{"formula": "tetragonal intermetallic Mg₂ScPd₃", "sg": "#123", "case": "ε_[110] = +3%, uniaxial", "xc": "DFT (r2SCAN)", "lowest optical phonon at the zone centre (negative if imaginary) [cm⁻¹]": 83.97}
{"formula": "rhombohedral KAlSbH", "sg": "#160", "xc": "PBEsol+D4", "lowest optical phonon at the zone centre (negative if imaginary) [cm⁻¹]": 89.57, "mean electronic relative permittivity": 7.016, "long-wavelength refractive index (mean over directions)": 2.649, "birefringence (extraordinary less ordinary index)": -0.669}
{"formula": "TiFe2Pb", "sg": "Fm-3m", "xc": "DFT (r2SCAN)", "lowest optical phonon at the zone centre (negative if imaginary) [cm⁻¹]": 202.6}
{"formula": "tetragonal zirconium palladium aluminum antimonide (Zr₂Pd₂AlSb)", "sg": "#122", "xc": "PET-OMat-S (machine-learned potential)", "lowest optical phonon at the zone centre (negative if imaginary) [cm⁻¹]": 106.5}
{"formula": "WMoIrAl", "sg": "F-43m", "xc": "DFT (r2SCAN)", "lowest optical phonon at the zone centre (negative if imaginary) [cm⁻¹]": 134.4}
{"formula": "orthorhombic intermetallic RuNiAl₂", "sg": "#65", "xc": "DFT (PBEsol)", "lowest optical phonon at the zone centre (negative if imaginary) [cm⁻¹]": 167.7, "electron-phonon coupling constant λ": 0.104, "electrons' mean free path at 300 K [nm]": 30.32}
{"formula": "monoclinic AsS₂", "sg": "#12", "case": "in the SbS₂ lattice", "xc": "rVV10", "lowest optical phonon at the zone centre (negative if imaginary) [cm⁻¹]": -135.4}
{"formula": "hexagonal tantalum vanadium nitride (Ta₃V₂N₅)", "sg": "#187", "xc": "DFT (PBEsol)", "lowest optical phonon at the zone centre (negative if imaginary) [cm⁻¹]": 96.46}
{"formula": "rhombohedral ordered Cd₀.₆Zn₀.₄Te", "sg": "#160", "case": "ε_[11-20] = +1.5%, uniaxial", "xc": "DFT (PBEsol)", "lowest optical phonon at the zone centre (negative if imaginary) [cm⁻¹]": 22.11}
{"formula": "rhombohedral BaBiO₃", "sg": "#148", "case": "ε_[0001] = +1.6%, uniaxial", "xc": "DFT (PBEsol)", "lowest optical phonon at the zone centre (negative if imaginary) [cm⁻¹]": -51.66}
{"formula": "chalcopyrite-type ZnGeP₂", "case": "biaxially strained by -0.5% in the (001) plane", "experiment": "unstrained ZnGeP2 (chalcopyrite, I-42d): electronic permittivity = 10.07, refractive index = 3.09", "xc": "DFT (PBEsol)", "lowest optical phonon at the zone centre (negative if imaginary) [cm⁻¹]": 92.79, "mean electronic relative permittivity": 12.26, "long-wavelength refractive index (mean over directions)": 3.501}
{"formula": "cubic barium gold antimonide (BaAu₄Sb)", "sg": "#216", "xc": "DFT (PBEsol)", "lowest optical phonon at the zone centre (negative if imaginary) [cm⁻¹]": 40.96}
{"formula": "monoclinic Ca₆Se₃O₂", "sg": "#12", "case": "biaxially strained by -0.5% in the (001) plane", "xc": "DFT (r2SCAN)", "lowest optical phonon at the zone centre (negative if imaginary) [cm⁻¹]": 76.07}
{"formula": "TaWTiC3", "sg": "R3", "xc": "PET-OMAD-S (machine-learned potential)", "lowest optical phonon at the zone centre (negative if imaginary) [cm⁻¹]": 164.9}
{"formula": "Sn4STe3", "sg": "R-3m", "case": "-1% uniaxial strain along [11-20]", "xc": "PET-OMAD-S (machine-learned potential)", "lowest optical phonon at the zone centre (negative if imaginary) [cm⁻¹]": 23.82}
{"formula": "tetragonal intermetallic Zr₂PdBi₃", "sg": "#115", "case": "in the Zr₂PdSb₃ lattice", "xc": "PET-MAD-S 1.6 (machine-learned potential)", "lowest optical phonon at the zone centre (negative if imaginary) [cm⁻¹]": 49.12}
{"formula": "trigonal ordered Hg₀.₂₅Zn₀.₇₅S₀.₂₅Se₀.₇₅", "sg": "#156", "xc": "DFT (PBEsol)", "lowest optical phonon at the zone centre (negative if imaginary) [cm⁻¹]": 23.79}
{"formula": "NiPtAg2O4", "sg": "P2/m", "case": "+1.5% uniaxial strain along [010]", "xc": "BEEF-vdW", "lowest optical phonon at the zone centre (negative if imaginary) [cm⁻¹]": 21.48}
{"formula": "tetragonal intermetallic LaGa₂", "sg": "#141", "xc": "DFT (r2SCAN)", "lowest optical phonon at the zone centre (negative if imaginary) [cm⁻¹]": 57.31, "resistivity from phonons at 300 K (in the basal plane) [μΩ cm]": 67.12, "resistivity from phonons at 300 K (along c) [μΩ cm]": 65.26, "electron-phonon coupling constant λ": 0.825, "electrons' mean free path at 300 K [nm]": 2.762}
{"formula": "Nb2Mo3", "sg": "R-3m", "case": "at 4 GPa", "xc": "DFT (PBEsol)", "lowest optical phonon at the zone centre (negative if imaginary) [cm⁻¹]": 203.6}
{"formula": "rhombohedral copper lead fluoride (CuPbF₆)", "sg": "#148", "xc": "PET-OMat-S (machine-learned potential)", "lowest optical phonon at the zone centre (negative if imaginary) [cm⁻¹]": 74.36}
{"formula": "rhombohedral ordered Sn₀.₂₅Si₀.₇₅", "sg": "#160", "xc": "DFT (PBEsol)", "lowest optical phonon at the zone centre (negative if imaginary) [cm⁻¹]": 73.66, "mean lattice thermal conductivity at 300 K [W/(m K)]": 43.08, "lattice thermal conductivity across the c axis at 300 K [W/(m K)]": 47.61, "mean lattice thermal conductivity at 300 K with a single isotope of each element [W/(m K)]": 48.87}
{"formula": "Al2GeSi", "sg": "Cm", "xc": "DFT (PBEsol)", "lowest optical phonon at the zone centre (negative if imaginary) [cm⁻¹]": 19.99}
{"formula": "Y2CN2O2", "sg": "P-3m1", "case": "on the lattice of Lu2CN2O2", "xc": "DFT (r2SCAN)", "lowest optical phonon at the zone centre (negative if imaginary) [cm⁻¹]": 117.5, "mean electronic relative permittivity": 3.869, "long-wavelength refractive index (mean over directions)": 1.967, "birefringence (extraordinary less ordinary index)": 0.278}